First-principles data

With vdW-DF-C09, we obtain for SrSi2-type barium silicide (+2.4% biaxial strain in the (001) plane) a lowest zone-center optical phonon frequency (negative if imaginary) of 52.91 1/cm.
Calculations on Sr2HfS4 (Pbam) (-0.5% uniaxial strain along [010]) with DFT (PBEsol) yield an elastic strain energy of 0.093 meV atom⁻¹ and a uniaxial stress σ (positive in tension) of -0.250 GPa.
With r2SCAN meta-GGA, we obtain for PbCdSn2Sb4 (I-4, no. 82) (+1.6% biaxial strain in the (001) plane) a cell parameter a of 6.926 Å, a unit cell dimension c of 12.74 Å, a crystallographic density D_x of 5.672 g/cm³, an average distance from each atom to its closest neighbor of 2.884 Å, a minimum first-shell distance around Cd of 2.891 Å and a longest Cd–X distance (X = first-shell neighbor) of 2.891 Å.
With HSE12s, we obtain for SrAg5In (I-4m2, no. 119) a DOS near E_F (about ±0.2 eV) of 0.300 states/eV per atom.